Calculated properties

We ran DFT (r2SCAN) on intermetallic Zr2MnCu (I4/mmm) and found that its mean density of states in a window of roughly ±0.4 eV centred on EF is 0.738 states/eV per atom and its configurational energy relative to the ordered P4/mmm structure containing 33% unlike pairs is 31.11 meV atom⁻¹.
We ran hybrid DFT (HSE06) on the strontium ruthenium iron oxide Sr2RuFeO6 (C2/m) (ε_[100] = -1%, uniaxial) (remark: doubtful: two programs disagree under PBEsol) and found that its largest local magnetic moment (spin contribution) is 4.136 μB and its strain-induced change in total energy is 0.946 meV atom⁻¹.
We ran PBEsol0 on C5H3I2N (Fmm2) (at a pressure of 2 GPa) and found that its calculated band gap is 4.44 eV.
When LiAlSiGeO6 (P2) is calculated with evGW0@r2SCAN, the calculated band gap is 7.92 eV.
When MgNSe3 (R-3) is calculated with DFT (LDA), the volume per atom is 19.6 Å³/atom.
When intermetallic Li7Cu (Cmmm) is calculated with DFT (r2SCAN), the crystal density is 1.277 g/cm³, the mean nearest-neighbour distance is 2.736 Å and the minimum Cu–neighbor distance d_min is 2.610 Å.
We ran hybrid DFT (HSE06) on the gallium aluminum arsenide Ga3Al2As5 (I-4m2) (+1% biaxial strain parallel to (001)) (remark: doubtful: the k-mesh, or the interpolation on it, may be too coarse) and found that its calculated direct gap Eg,dir is 1.675 eV. When Al0.40Ga0.60As (alloy, F-43m) is measured, the band gap is 1.92 eV (film, 296 K, band-edge photoluminescence peak energy, composition by AES).
When the gold mercury sulfide AuHgS (Cmcm) is calculated with PET-OMAD-S (machine-learned potential) (remark: doubtful: it relaxed to a cell whose proportions differ from the given one's by over 8%; without LO-TO splitting), the maximum zone-center phonon frequency (no LO-TO splitting) is 351 1/cm.